Calculated properties

r2SCAN+rVV10 run on In2HfGeTe6 [R3] finished: calculated least direct gap = 0.43 eV
r2SCAN run on ZnO [P42/mnm] finished: net moment = 0.0 μB/atom; vs measured: ZnO (P63mc): saturation moment per atom = 0.0045 μB (298 K, defect-induced magnetism, 480 nm thick film, maximum versus thickness; bulk is diamagnetic, SQUID magnetometry)
r2SCAN+rVV10 run on Cr-Sn-Bi compound Cr2SnBi4 [P-1] finished: density = 8.97 g/cm³, energy above competing phases = 77 meV/atom, cohesive energy = 2.94 eV/atom, states at Fermi level = 0.21 per eV per atom
r2SCAN run on manganese hafnium tantalum nitride (MnHf2TaN5) [C2/m] finished: volume = 11 Å³/atom
r2SCAN run on Mg5Se3S2 [Cmc21] finished: density = 2.83 g/cm³, energy above competing phases = 14 meV/atom, cohesive energy = 3.75 eV/atom
DD-r2SCANH with spin-orbit coupling run on gallium vanadium oxide (Ga3VO7) [C2] finished: calculated band gap = 5.4 eV
r2SCAN run on Sc-Pt-Zn compound Sc3PtZn2 [P-3m1], (11-20) surface finished: surface energy = 1.4 J/m2
r2SCAN run on W-Ga compound WGa [Pbcm] finished: density = 11.98 g/cm³, energy above competing phases = 85 meV/atom, cohesive energy = 5.37 eV/atom, states at Fermi level = 0.29 per eV per atom